Ag-decorated Σ5 (310)[001] symmetric tilt grain boundary in bcc W, on W sites, solute coverage 3.15 atoms/nm² | DFT (r2SCAN) | shortest Ag-W distance: 2.59 Å | Bader charge of the Ag solute: -0.52 e | expansion normal to the boundary, relative to the clean one: 0.04 Å